First-principles data

Bi3Tl2Pt4Br3, sheet by r2SCAN meta-GGA → average nearest-neighbour interatomic distance 2.714 Å, thickness between the outermost atoms 3.587 Å, a 7.646 Å, unit cell dimension b 14.14 Å, mean distance d_avg of the 3 nearest atoms from the Br site 2.712 Å